VSn2LiO6 in R-3, rhombohedral was studied in r²SCAN+U, where its formation enthalpy equals -2.1 eV atom⁻¹.
palladium(II) hexafluoropalladate(IV) (PdF3) in R-3, rhombohedral was studied in r²SCAN, where its computed lowest direct bandgap equals 1.31 eV.
Within r²SCAN, NiMnScSb2 in I212121, orthorhombic is found to have a mean atomic volume of 21 Å^3/atom.
Within r²SCAN+rVV10 with independent particles and G0W0's gap, at 589 nm, SrNa2Se2 in P-3m1, trigonal (gap: G0W0, wavelength: 589, thickness: 500) is found to have a refractive index at 589 nm (for photon energies below the direct gap) of 2.01 and a double refraction at 589 nm (if that is longer than the direct-gap wavelength) of 0.005.